Calculated properties

With PBEsol, we obtain for the (11-20) surface of Al4P3Sb (R3m) (9.9 Å film) a mean distance to the nearest neighbour of 2.382 Å, a distance between the film's outermost nuclei of 9.286 Å and a shortest distance between two atoms of 2.316 Å.

Calculations on a (100) film of CeFeSi (about 8 Å thick (on the ordered crystal's own axes), with Al for the outermost Si) with PBEsol yield a mean distance to the nearest neighbour of 2.426 Å, a height between the outermost atoms of 6.772 Å and a distance from a replaced site to the nearest atom of the rest of the film of 2.460 Å.